Simulation summary

At the HSE06 level, α-Se₂Br₂ shows a computed direct gap Eg^dir of 2.55 eV.
At the r²SCANh level, Mg₃Be₇H₂₀ (#4) shows a computed direct gap Eg^dir of 5.85 eV, a crystal density of 1.01 g/cm³ and an energy above the convex hull of competing phases of 7 meV/atom.
At the HSE06 level, CoScTe (#216) shows a computed direct gap Eg^dir of 1.71 eV.
At the HSE06 level, GaGe₂As (#122) shows a computed direct gap Eg^dir of 0.63 eV and a computed fundamental gap including spin–orbit effects of 0.55 eV.
According to HSE06, BaMgTe₂ (#122) has a computed direct gap Eg^dir of 2.58 eV, a computed fundamental gap including spin–orbit effects of 2.46 eV, a crystal density of 4.60 g/cm³ and an energy above the convex hull of competing phases of 118 meV/atom.
At the HSE06 level, Cs6LiTl5Sn7 (Cm) shows a computed direct gap Eg^dir of 1.32 eV and a computed fundamental gap including spin–orbit effects of 1.11 eV.
According to r²SCAN, Cs₃Sb₃O₈ (#5) (no spin) has a computed direct gap Eg^dir of 2.63 eV.
At the r²SCAN+rVV10 level, SiAs₂S₅ (#113) shows a computed direct gap Eg^dir of 2.54 eV.